Computed values

rock-salt LaSb (space group Fm-3m), (001) surface, 13.1 Å film
functional: DFT (PBE)
E_surf: 0.5 J/m²

rutile TiO2
functional: DFT (PBEsol)
formation energy from the elements: -3.1 eV/atom
measured: formation enthalpy = -944.75 kJ/mol (rutile, 298 K)